We ran PBE on a sheet of CaCdCl4 and found that its ionization potential is 8.06 eV.